Calculated properties

Formula, Case, Method, Remark, Isotropic ¹¹⁵In hyperfine coupling [MHz], Principal ¹¹⁵In hyperfine value (smallest in size) [MHz], Principal ¹¹⁵In hyperfine value (middle in size) [MHz], Principal ¹¹⁵In hyperfine value (largest in size) [MHz]
amorphous InGaZnO4 of low density (5.53 g/cm³), "In atom (neighbours O at 2.09, 2.15, 2.16 and 2.16 Å; nearest metal Zn at 2.91 Å; 1.85 Å from the defect) with the most spin in its sphere at an O vacancy (charge +1; the missing O was bonded to 3 In and 1 Zn; nearest metals In at 1.9 Å, Zn at 2.2 Å, In at 2.5 Å, In at 2.8 Å and In at 2.9 Å)", DFT (r2SCAN), not checked against measurements; a learned potential made the glass; this method's Ga and In couplings were 30 to 70% too small in two measured radicals; the isotropic part lacks core polarization; this form is never the stable one in HSE06, 2355, 2286, 2291, 2486